DFT results

Crystal, Symmetry, Method, CIELAB lightness L*, a* value, b* coordinate in CIELAB colour space, Metric chroma C*ab
Ru4NdB4, "I41/acd, tetragonal", r2SCAN meta-GGA, 80, 0.00, 3, 3